Simulation summary

According to LAK on r2SCAN geometries, an In atom (neighbours O at 2.04, 2.07, 2.09, 2.11 and 2.34 Å; nearest metal Zn at 3.04 Å; 3.65 Å from the defect) at an O vacancy holding one H (charge 0; as H on metal; the missing O was bonded to 1 In and 2 Ga; nearest metals Ga at 1.8 Å, Ga at 2.2 Å, In at 2.4 Å, In at 3.2 Å and In at 3.7 Å) in InGaZnO$_4$ (amorphous, quench rate = 3 K/ps) (remark: a learned potential made the glass; it may ionize in a larger cell; this form is never the stable one in HSE06) has a site-projected s spin magnetisation (PAW sphere) of 0.006 electrons, a p-electron spin moment of the atom within its PAW sphere of 0.001 electrons and a l = 2 spin population in the atom's PAW augmentation sphere of 0.000 electrons.